Simulation summary

Formula	Space group	Case	Functional	Calculated band gap [eV]
monoclinic Ag5Ba2SSbSe5	Cm, #8	-	DFT (PBEsol)	0.63
LuIn3GaN5	R3m	-	r2SCAN meta-GGA	0.60
cubic Mg3O4Zn	Pm-3m, #221	-	QSGW	6.22
tetragonal BInPtRh2	P4/mmm, #123	on the lattice of Rh2NiInB	DFT-LDA	0.00
orthorhombic NbW2	Cmcm, #63	-2.4% biaxial strain in the (100) plane	DFT (PBEsol)	0.00
monoclinic Ca4SSe4Sr2Te	C2, #5	-	r2SCAN meta-GGA	2.35
TiPtAl	P63/mmc	+1.2% uniaxial strain along [11-20]	r2SCAN-L	0.00
monoclinic Cd2HgSe2Te	Cm, #8	-	HSE06 hybrid DFT	0.39
rhombohedral F6FrOs	R-3m, #166	-1% biaxial strain in the (10-10) plane	HSE06 hybrid DFT	3.72
orthorhombic HfPt4W	Pmmm, #47	-	WC	0.00
orthorhombic B4TiY	Pmma, #51	2 + 2 superlattice	r2SCAN meta-GGA	0.00
Ti4GaSn	P-6m2	-4.5% biaxial strain in the (11-20) plane	DFT (PBEsol)	0.00
hexagonal CuLaSb	P63mc, #186	on the lattice of LaPtSb	r2SCAN meta-GGA	0.00
rhombohedral Se2SnSr	R-3m, #166	-	BEEF-vdW	1.21
tetragonal SiS2	I-42d	-1.5% uniaxial strain along [001]	EV93	3.65
Mo3RhPt2	P4/mmm	on the lattice of Ta3RhPt2	HSE06 hybrid DFT	0.00
triclinic AsF4	P1, #1	at 3 GPa	evGW0@r2SCAN	8.54
orthorhombic CdHfO4Zn	Amm2, #38	-	M11-L	2.09
orthorhombic LaPt2Y	Amm2, #38	+0.8% biaxial strain in the (001) plane	MS-B86bl	0.00
Al4NP2As	Cm	on the lattice of Ga4NP2As	evGW0@r2SCAN	1.42
rhombohedral Al5As6In2Sb	R3m, #160	-0.75% biaxial strain in the (0001) plane	rev-vdW-DF2	0.00
tetragonal Fe2NiPt5	I4/mmm, #139	-2.4% biaxial strain in the (001) plane	PBEsol+DMFT	0.00
tetragonal Cu2Nb	I4/mmm, #139	-	vdW-DF	0.00
wurtz-stannite CdCu2Se4Si	-	+2% uniaxial strain along [010]	r2SCAN meta-GGA	0.78